Simulation summary

## Ni at the Σ9 (221)[1-10] symmetric tilt grain boundary in bcc Mo, most stable site, one solute atom per 0.89 nm²
DFT-r2SCAN results
distance from the Ni solute to the nearest Mo atom: 2.37 angstrom
Bader charge on the Ni solute atom: -0.72 e
Voronoi cell volume of the Ni solute: 13.9 Å³